Computed values

post-reaction complex of the ligand exchange WOCl4 + AlH3 → WH(O)Cl3 + AlH2Cl in the gas phase, S = 0 by ωB97X-D3(BJ) => Al-Cl distance (bond that the reaction forms) 2.10 Å, Al-Cl Mayer bond order (bond that the reaction forms) 1.18
amorphous indium gallium zinc oxide with an atomic ratio of In:Ga:Zn = 2:1:1, In atom (bonded to 6 O at 2.13 to 2.34 Å), defect-free, melt-quenched sample 3 by r²SCAN (remark: such values missed their lab check, which had only other elements; a learned potential made the glass) => quadrupole coupling C_Q of ¹¹⁵In 197 MHz, field-gradient asymmetry η 0.42
surface reaction Cp(ads) → CHCHCHCHCH(ads) on Rh(111) by optB88-vdW//rev-vdW-DF2 (remark: not checked against measurements) => reaction energy (each species adsorbed separately) 0.44 eV
H-capped silicon (100)-(2×1) surface, one H on each atom of the dimers, reaction Si-H* + HfCl4 → Si-HfCl3* + HCl, 1.18 nm² surface unit cell by HSE06-D3(BJ)//r2SCAN+rVV10 (remark: not checked against measurements) => reaction energy (from the separated reactants to the adsorbed products) 0.72 eV, reaction energy (from the separated reactants to the separated products) 1.11 eV, desorption energy of the gaseous product 0.40 eV
gas-phase EI fragmentation pathway WHF5 + e⁻ → WF5 + H⁺ + 2e⁻ by ωB97M-V//ωB97X-D3(BJ) (remark: not checked against measurements) => thermochemical threshold energy at 0 K 15.36 eV
bare Pt(111) surface, reaction RuCpEt(CO)2 → Ru(C5H5)(CO)2* + Et* (RuCpEt(CO)2 = dicarbonyl(cyclopentadienyl)(ethyl)ruthenium), A = 1.07 nm², P = 10 Pa by transition-state theory on rev-vdW-DF2//r2SCAN+rVV10 (remark: this method missed its lab check on sticking probabilities; a lower path may exist; its electronic state is in doubt; with estimated vibrations) => log10 of the rate constant of the reaction from the adsorbed state in s⁻¹ (250 °C) 4.0
pair of neutral V and Pb atoms in vacuum, ΔE = E_pair − ΣE_atom, lowest electronic state identified by scalar-relativistic MP2 (remark: not checked against measurements; lacks spin-orbit coupling, which matters here) => interaction energy (1 Å apart) 188.7 eV, interaction energy (1.1 Å apart) 125.6 eV, interaction energy (1.2 Å apart) 84.27 eV, interaction energy (1.3 Å apart) 57.02 eV, interaction energy (1.4 Å apart) 37.94 eV, interaction energy (1.5 Å apart) 25.25 eV
reaction Pt(acac)2(g) + 1/2 Si2H6(g) → PtSi(s) + 2 CH3C(O)CHCCH2(g) + 1/2 H2(g) + 2 H2O(g), acac: acetylacetonate by optB88-vdW//rev-vdW-DF2 (remark: this method missed its lab check, putting depositions too far uphill) => electronic reaction energy 0.96 eV, reaction free energy with each gas at 1 bar (200 °C) -1.64 eV, reaction free energy with each gas at 1 bar (300 °C) -2.15 eV, reaction free energy with each gas at 1 bar (400 °C) -2.66 eV
an O vacancy in amorphous In-Zn oxide (In:Zn = 1:5) by r2SCAN + transition-state theory (remark: a learned potential made the glass; not checked against measurements) => standard deviation over samples of the activation energy of the defect's diffusivity (charge +2, 100 to 400 °C) 0.26 eV
Si-N bond breaking by aqueous N(CH3)4⁺/OH⁻ etchant in the Si nitride model cluster Si(NH2)3-NHSiH3, 3 extra explicit H2O, [preassociated etchant] = 1 M, associative mechanism by B3LYP-D4/C-PCM (remark: this method missed its lab check; ωB97M-V's Si-N barriers are far below those from measured etch rates) => Gibbs energy rise at 25 °C (between the two points that set ωB97M-V's barrier) 75.1 kJ/mol
hydroxylated monoclinic ZrO2(-111) with 4.5 bridging OH nm⁻², reaction O-H* + MoO2Cl2 → O-MoO2Cl* + HCl at a full inhibitor layer of butanal (bound by butanal + H* → C4H9O*; 3.0 per nm²), less one molecule per cell,, A = 1.33 nm², P = 10 Pa by transition-state theory on rev-vdW-DF2//r2SCAN+rVV10 (remark: not checked against measurements; from a constrained structure, not a true saddle; the products lie above the transition state; with estimated vibrations) => Arrhenius activation energy of the reaction from the adsorbed state (400 °C) 0.86 eV, log10 of the rate constant of the reaction from the adsorbed state in s⁻¹ (400 °C) 6.8, log10 of the reaction probability per collision (400 °C) 0.0
gaseous BiCl2(OH) by PBE0-D3(BJ) => Bi-Cl distance (centre to ligand) 2.435 Å, Bi-O distance (centre to ligand) 2.033 Å, intrinsic atomic orbital charge on the central Bi 1.28 e, Bader charge on the central Bi 1.67 e
amorphous indium gallium zinc oxide with an atomic ratio of In:Ga:Zn = 3:1:1, 9 non-hydroxyl O atoms (those within 4 Å of the defect) at interstitial H (charge +1; as a hydroxyl; nearest metals In at 2.6 Å, In at 2.6 Å, In at 2.8 Å, In at 2.9 Å and In at 3.1 Å) by r²SCAN (remark: not checked against measurements; a learned potential made the glass; without the cell's charged background, about 0.2 eV higher per unit of positive charge) => mean initial-state O 1s binding-energy shift (relative to the same atoms without the defect) 0.12 eV
solid WOCl4, chain structure, space group I4, 1 formula unit per primitive cell by PBE0-D4//rev-vdW-DF2 (remark: the same calculation in rev-vdW-DF2 missed its lab check on differences between like compounds; melting and decomposition are ignored) => log10 of the vapor pressure in Pa (25 °C) -1.6, log10 of the vapor pressure in Pa (75 °C) 0.8, log10 of the vapor pressure in Pa (125 °C) 2.7, log10 of the vapor pressure in Pa (175 °C) 4.1, sublimation temperature at a vapor pressure of 1 Torr 382 K
InGaZnO4 in a low-density amorphous state at 5.53 g/cm³, O atom (neighbours Ga at 1.88 Å (which has 4 O), In at 2.12 Å (5 O), In at 2.20 Å (6 O); 3.09 Å from the defect) at an O vacancy holding one H (charge -1; as H on metal; the missing O was bonded to 1 In and 2 Ga; nearest metals Ga at 1.6 Å, In at 2.3 Å, Ga at 2.6 Å, Zn at 3.5 Å and Ga at 3.5 Å) by r²SCAN (remark: such values missed their lab check; a learned potential made the glass; metals trap two of the electrons, and in HSE06 such forms are almost never as stable as charge +1; includes a lasting rearrangement of the glass) => quadrupole coupling C_Q of ¹⁷O 4.81 MHz, field-gradient asymmetry η 0.85
gas-phase dissociative ionization e⁻ + SiCl2(OtBu) → SiCl(OtBu)⁺ + Cl + 2 e⁻ by ωB97M-V//ωB97X-D3(BJ) (remark: not checked against measurements) => thermochemical threshold energy at 0 K 11.37 eV
amorphous HfO2 with 6.7 OH groups/nm², O atom (bonded to H and C; donating an H bond to O) of intact adsorbed acetic acid, adsorbed at a surface density of 0.84 × 10¹⁴ per cm² by r2SCAN ΔSCF on r2SCAN+rVV10 geometries (remark: not checked against measurements; one small patch, and a learned potential made the glass) => core-level O 1s binding-energy shift (relative to O bonded to H and C in gaseous AcOH) -1.89 eV, initial-state part of the O 1s shift (relative to O bonded to H and C in gaseous AcOH) -0.05 eV, final-state (screening) part of the O 1s shift (relative to O bonded to H and C in gaseous AcOH) -1.84 eV
Gd- and Nb-codoped o-ZrO2 (Pca2₁), Gd at 12.5% and Nb at 12.5% of the cation sublattice, unstressed, one Zr24Gd4Nb4O64 SQS, uniform polarization inversion, SA-type oxygen displacement across the cation planes, Pbcm structure on the path by r2SCAN+rVV10 (remark: this method missed its lab check; real films switch at far lower fields) => intrinsic coercive field from the path's steepest slope (forward) 12.4 MV/cm, intrinsic coercive field from the path's steepest slope (backward) 12.8 MV/cm
polar orthorhombic (Pca21) Hf0.5Zr0.5O2 with Y on 6.25% of the cation sites and compensating vacancies on 1.56% of the O sites, lattice-matched to the polar phase's (111) plane under +3% biaxial strain, own minimum-energy orientation, cation disorder from a single Hf15Zr15Y2O63 SQS by r2SCAN+rVV10 (remark: not checked against measurements) => energy relative to the polar Pca21 film 0.0 meV per formula unit
β-Si3N4 (P63/m), Nb on Si's site, in its lowest form at each charge by r²SCAN (remark: the supercell may bias an open shell's anisotropy; not checked against measurements) => lowest principal value of the elastic dipole (positive if it expands the crystal) (charge -1, Fermi level at the valence band top) 10.2 eV, middle principal value of the elastic dipole (positive if it expands the crystal) (charge -1, Fermi level at the valence band top) 23.6 eV, highest principal value of the elastic dipole (positive if it expands the crystal) (charge -1, Fermi level at the valence band top) 24.4 eV
hexagonal BN, V_N center, at the measured lattice, charge 0, spin 1/2, about Cs symmetry, nucleus: N with 3 B at 1.44 to 1.45 Å, 4.38 Å from the atom with the most spin, mean of 2 alike by r2SCAN on HSE06 geometries => quadrupole coupling eQVzz/h of ¹⁴N -0.03 MHz, net spin on the atom (in its Voronoi cell) 0.009 electrons
Sb4 cluster adsorbed on monolayer WS2, prior to any reaction with the substrate by r2SCAN+rVV10 (remark: this method missed its lab check; the flat form isn't level) => energy of the heaped or upright form less the flat-lying form -1.67 eV
amorphous indium gallium zinc oxide with an atomic ratio of In:Ga:Zn = 10:1:1, O atom (of a hydroxyl; neighbours In at 2.24 Å (which has 6 O), In at 2.28 Å (6 O), In at 2.36 Å (6 O); H at 0.974 Å; 0.97 Å from the defect) at interstitial H (charge +1; as a hydroxyl; nearest metals In at 2.5 Å, In at 2.6 Å, In at 2.7 Å, In at 2.9 Å and In at 3.1 Å) by HSE06 on r2SCAN geometries (remark: such values missed their lab check; a learned potential made the glass; includes a lasting rearrangement of the glass) => quadrupole coupling C_Q of ¹⁷O -5.77 MHz, field-gradient asymmetry η 0.61
dissociation of adsorbed Al(CH3)Cl2 into Al(CH3)Cl* and Cl* on Al-terminated Al3Ti(110) by optB88-vdW//rev-vdW-DF2 (remark: the same calculation in rev-vdW-DF2 missed its lab check) => activation barrier from the adsorbed reactant 0.23 eV, energy of the transition state relative to the gas-phase reactant -1.52 eV
theta-Al2O3 (100) slab model (space group C2/m, 6 cation layers, no substrate), 2 HF adsorbed per side per 33 Å², (2×1) surface unit cell, indices of the 11.8 × 2.9 × 5.6 Å bulk cell by r2SCAN+rVV10 (remark: not checked against measurements; sensitive to the arrangement of H; the k-mesh can miss a band edge) => electron affinity (from the bulk band edge, mean of both faces) 1.53 eV
the gas-phase dissociative electron attachment e⁻ + AlCl2(SMe) → AlCl2⁻ + SMe by B2GP-PLYP-D3(BJ)//ωB97X-D3(BJ) (remark: not checked against measurements) => thermochemical threshold energy at 0 K 1.50 eV
amorphous indium gallium oxide with an atomic In:Ga ratio of 1:1, In atom (neighbours O at 2.00, 2.05 and 2.14 Å; H at 1.71 Å; nearest metal In at 3.19 Å; 1.71 Å from the defect) at interstitial H (charge -1; as H on metal; nearest metals In at 1.7 Å, In at 2.0 Å, Ga at 3.2 Å, Ga at 3.5 Å and In at 3.5 Å) by r2SCAN ΔSCF (remark: not checked against measurements; a learned potential made the glass; usually not the lowest form at this charge; includes a lasting rearrangement of the glass; without the cell's charged background, about 0.2 eV higher per unit of positive charge) => core-level In 3d binding-energy shift (relative to its element's mean in the defect-free film) -0.02 eV
amorphous indium gallium oxide with an atomic In:Ga ratio of 3:1, O atom (bonded to 3 In and 1 Ga; 3.57 Å from the defect) at interstitial H (charge +1; as a hydroxyl; nearest metals In at 2.6 Å, In at 2.7 Å, In at 2.8 Å, Ga at 2.9 Å and In at 3.5 Å) by r²SCAN (remark: such values missed their lab check; a learned potential made the glass; the sign means little, as η is near 1) => quadrupole coupling C_Q of ¹⁷O -2.32 MHz, field-gradient asymmetry η 0.94
amorphous SiO2 with 4.1 OH per nm², Si atom (in C4H11O2Si; bonded to 2 O and C, and to O of the surface) of the adsorbed product of the step O-Si(nPr)(OMe)2* + H2O → O-Si(nPr)(OH)(OMe)* + MeOH (earlier: Si(nPr)(OMe)3 binds at O-H and loses OMe as MeOH), coverage 0.69 per nm² by HSE06 ΔSCF on r2SCAN+rVV10 geometries (remark: not checked against measurements; one small patch, and a learned potential made the glass; the surface is metastable, as it has a lower form; the product may have lower forms) => core-level Si 2p3/2 binding-energy shift (relative to Si bonded to 3 O and C in gaseous Si(nPr)(OMe)3) 0.36 eV
amorphous indium gallium zinc oxide with an atomic ratio of In:Ga:Zn = 2:1:2, O atom (bonded to 2 In and 1 Zn; 3.60 Å from the defect) at an O vacancy holding one H (charge +1; as H on metal; the missing O was bonded to 2 In and 2 Zn; nearest metals In at 2.1 Å, In at 2.3 Å, Zn at 2.5 Å, Zn at 3.1 Å and In at 3.7 Å) by r²SCAN (remark: not checked against measurements; a learned potential made the glass; without the cell's charged background, about 0.2 eV higher per unit of positive charge; with the core hole its sign may differ) => initial-state O 1s binding-energy shift (relative to its element's mean in the defect-free film) -0.45 eV, initial-state O 1s binding-energy shift (relative to the same atom without the defect) 0.10 eV
an adlayer of CHC on Ru(0001), 1.02 nm² cell by RPBE//rev-vdW-DF2 (remark: at best metastable in rev-vdW-DF2) => mean formation energy per adsorbate (9.8 per nm², against CH4(g) and H2(g)) 3.96 eV
O-doped puckered SnS monolayer, O on the S sublattice, free-standing by r2SCAN+rVV10 (remark: the carrier is lower when delocalised; one charge is never the lowest in HSE06 (negative U); an unsure charge correction; such values missed their lab check) => transition level above valence band (+2/+1) -0.05 eV, transition level below conduction band (+2/+1) 1.92 eV, transition level relative to the vacuum level (+2/+1) -5.00 eV